Simulation summary

compound; space group; functional; remark; result
tetragonal VAuGa; P4/nmm; DFT (r2SCAN); With all its spins parallel, the crystal lies 29 meV per spin above this order in r2SCAN, which is far less than in the model. So its spins don't follow the model, and none of these values can be relied on; mean local plus induced spin moment per V atom 1.48 Bohr magnetons
Ti3VN4; Pm-3m; DFT (r2SCAN); -; "average volume of titanium atoms by Bader partitioning 7.6 Å³; average volume of vanadium atoms by Bader partitioning 8.0 Å³; average volume of nitrogen atoms by Bader partitioning 11.1 Å³"
monoclinic LiLa(CO3)2; C2/c; DFT (r2SCAN); -; elastic constant C46 20.9 GPa
ThCr2B6; Immm; DFT (r2SCAN); -; "elastic constant C44 247 GPa; elastic constant C55 243 GPa; elastic constant C66 242 GPa"
rhombohedral RbLi2AsI6; R-3; r2SCAN+rVV10; -; energy offset between the first and second valence bands 0.01 eV
La3Ni2Sn4; C2/m; DFT (r2SCAN); -; "La 5d PDOS per atom integrated over occupied states 2.2; occupied La 5d band center relative to the Fermi level -2.10 eV; La 4f PDOS per atom integrated over occupied states 0.2; occupied La 4f band center relative to the Fermi level -1.47 eV; Ni 3d PDOS per atom integrated over occupied states 8.9; occupied Ni 3d band center relative to the Fermi level -1.66 eV"
tetragonal MoPt6Ga; P4/mmm; DFT (r2SCAN); -; "orbital-resolved DOS at EF for Mo 4d (eV⁻¹ per Mo atom) 1.03; orbital-resolved DOS at EF for Pt 5d (eV⁻¹ per Pt atom) 0.47; orbital-resolved DOS at EF for Ga 4s (eV⁻¹ per Ga atom) 0.009; orbital-resolved DOS at EF for Ga 4p (eV⁻¹ per Ga atom) 0.20"
monoclinic C2H8N10; P21/c; r2SCAN+rVV10; -; effective mass of electrons 4.80 m0